We ran r2SCAN molecular dynamics on the recoil ejection of H from the surface of fully H-terminated Si(111) surface dosed with a further 10.4 H atoms per nm² (kick along the outward normal to the H atom, which has 1 H-Si bond to the surface and is outermost, 1.15 nm² cell at 0 K, one trajectory after a recoil of 3.809 eV) and found that its magnetization integrated over the atomic spheres of the H at 2.11 fs is 0.00 μB, its magnetization integrated over the atomic spheres of the H at 4.92 fs is 0.00 μB, its magnetization integrated over the atomic spheres of the H at 9.26 fs is 0.32 μB and its magnetization integrated over the atomic spheres of the H at 14.45 fs is 0.36 μB. We ran r2SCAN molecular dynamics on the recoil ejection of H from the surface of initially bare Cu(111), then modified (added H: 27.3 per nm²) (kick along the outward normal to the H atom, which has 3 H-Cu bonds to the surface and is outermost, 0.66 nm² cell at 0 K, one trajectory after a recoil of 2.684 eV) (remark: may be off, as the trajectory didn't conserve energy well) and found that its magnetization integrated over the atomic spheres of the H at 2.45 fs is 0.00 μB, its magnetization integrated over the atomic spheres of the H at 5.42 fs is 0.00 μB, its magnetization integrated over the atomic spheres of the H at 9.63 fs is 0.30 μB, its magnetization integrated over the atomic spheres of the H at 15.15 fs is 0.35 μB and its magnetization integrated over the atomic spheres of the H at 21.57 fs is 0.37 μB.